Simulation summary

Q: What does HSE06 on r2SCAN geometries give for an O atom (bonded to 2 In and 1 Ga; 3.63 Å from the defect) at interstitial H (charge -1; as H on metal; nearest metals Ga at 1.6 Å, In at 1.9 Å, Ga at 2.9 Å, Ga at 3.3 Å and In at 3.6 Å) in amorphous indium-gallium oxide (1:2 In:Ga) (remark: such values missed their lab check; a learned potential made the glass; usually not the lowest form at this charge)?
A: The ¹⁷O quadrupolar coupling constant C_Q is 5.42 MHz.

Q: What does HSE give for the Au_Si–Mn_i pair in diamond cubic Si (net spin 3 μB at charge +1 and 4 μB at charge 0) (remark: may be a broken-symmetry spin state; such energies were too low in their lab check)?
A: The vertical emission energy for radiative electron capture at charge state +1 is 0.58 eV, the Franck-Condon photoionization energy for electron release from charge 0 is 0.77 eV, the vertical luminescence energy for valence-band hole capture, initial defect charge 0 is 0.37 eV and the vertical photoionisation energy for hole release from charge state +1 is 0.56 eV.

Q: What does r²SCAN give for a Tc_Ti center in rutile TiO2 (P4_2/mnm, no. 136) (net spin 0 μB at charge +3 and 1 μB at charge +2) (remark: depends on the cell's size; this method missed its lab check)?
A: The (+3/+2) charge transition level above the VBM is 0.66 eV and the (+3/+2) charge transition level below the CBM is 1.56 eV.

Task: estimate the DD-PBE0 on HSE06 geometries result for Mg on Si's site next to interstitial Li in alpha-quartz SiO2 (P3221) (charge 0, spin 1/2, about C1 symmetry, nucleus: Si with 4 O at 1.60 to 1.63 Å, 3.73 Å from the atom with the most spin) (remark: the isotropic part lacks core polarization).
Answer: ²⁹Si a_iso 1.41 MHz and A_dip(²⁹Si) (A∥ = A_iso + 2A_dip) -0.32 MHz